Simulation summary

[rev-vdW-DF2] H2 adsorbed on the (10-11) facet of Ni2Al3 with Al as the terminating layer: intramolecular H–H bond length of the adsorbed species = 0.75 Å
[rev-vdW-DF2] H2 adsorbed on Ni/Si-terminated NiSi(111) precovered with 6.9 Cl per nm², 1.16 nm² cell: intramolecular H–H bond length of the adsorbed species = 0.75 Å